First-principles data

| crystal | system | functional | remark | ¹⁷O C_Q [MHz] | ηQ |
|---|---|---|---|---|---|
| amorphous InGaZnO4 of low density (5.24 g/cm³) | O atom (of a hydroxyl; neighbours Zn at 2.01 Å (which has 4 O), Zn at 2.10 Å (4 O), Zn at 2.19 Å (4 O); H at 0.988 Å; 0.99 Å from the defect) at interstitial H (charge -1; as a hydroxyl; nearest metals Zn at 2.4 Å, Zn at 2.5 Å, Zn at 2.6 Å, In at 3.1 Å and Ga at 3.3 Å) | r2SCAN meta-GGA | such values missed their lab check; a learned potential made the glass; metals trap two of the electrons, and in HSE06 such forms are almost never as stable as charge +1; includes a lasting rearrangement of the glass | -4.69 | 0.84 |